Calculated properties

Y2V3O9 (space group P21) | r²SCAN+U | hydrostatic pressure coefficient of the energy gap: -16.7 meV/GPa | calculated dE_g/d ln V: 2.71 eV | calculated dE_g^dir/d ln V: 2.85 eV | log-log slope of magnetic moment versus volume: 0.35 | bulk modulus under hydrostatic loading: 162 GPa